Computed values

When CHCHCH₂O* → CCHCH₂O* + H* on Co(0001) is calculated with optB88-vdW//rev-vdW-DF2 (remark: the same calculation in rev-vdW-DF2 missed its lab check), the activation barrier from the adsorbed reactant is 0.30 eV.

We ran CCSD(T)//ωB97X-D3(BJ) on the gas-phase ion-pair formation e⁻ + CdI2 → CdI⁺ + I⁻ + e⁻ (remark: not checked against measurements) and found that its thermochemical threshold energy at 0 K is 7.99 eV.

We ran CCSD(T) with measured sublimation enthalpies on the reaction 4 Zn(C2H5)2(g) + RuCl4(g) → Ru(s) + 4 Zn(C2H5)Cl(g) + 4 C2H4(g) + 2 H2(g) and found that its reaction enthalpy at 298 K is -3.90 eV.

We ran harmonic transition-state theory on optB88-vdW//rev-vdW-DF2 on Ni(CO)₃* dissociation into Ni(CO)₂* and CO* on the Al/Ni-terminated NiAl(110) surface (remark: the same calculation in rev-vdW-DF2 missed its lab check on barriers) and found that its log10 of the forward rate constant in s⁻¹ (200 °C) is 9.8, its log10 of the forward rate constant in s⁻¹ (300 °C) is 10.3, its log10 of the forward rate constant in s⁻¹ (400 °C) is 10.6 and its log10 of the backward rate constant in s⁻¹ (300 °C, per site at unit coverages) is 9.2.